the gas-phase dissociative ionization e⁻ + CH4 → CH3⁺ + H + 2 e⁻ by r2SCAN-D4//ωB97X-D3(BJ) → thermodynamic energy threshold E_thr at 0 K 14.40 eV